Computed values

Calculations on Hg_Hf in m-hafnia (spin-polarized, total moment 0 μB at charge state +2 and 1 μB at charge state +1) with HSE06 + one-dimensional multiphonon theory (remark: the host also self-traps holes; such values missed their lab check badly, and real capture can be far faster) yield a direct multiphonon capture cross-section at 300 K (hole capture at charge +1) of 6.2e-18 cm², a direct multiphonon capture cross-section at 150 K (hole capture at charge +1) of 9.9e-19 cm², a direct multiphonon capture cross-section at 450 K (hole capture at charge +1) of 1.3e-17 cm², a direct multiphonon capture coefficient at 300 K (hole capture at charge +1) of 4.1e-11 cm³/s and an activation energy of the capture cross-section near 300 K (hole capture at charge +1) of 0.06 eV. Calculations on Sb_N in alpha-gallium(III) nitride (spin-polarized, total moment 1 μB at charge state +3 and 2 μB at charge state +2) with HISS + one-dimensional multiphonon theory with HSE06 coupling (remark: the spin is unsure; a lower electronic state was found; one vibration describes it poorly; other routes probably dominate; such values missed their lab check badly, and real capture can be far faster) yield a direct multiphonon capture cross-section at 300 K (electron capture at charge +3) of 2.6e-19 cm².